First-principles data

formula  space group  functional  screening parameter [Å⁻¹]
YBi2O3Cl3  C2/m  a fit to the RPA's screening (on r2SCAN's bands)  1.33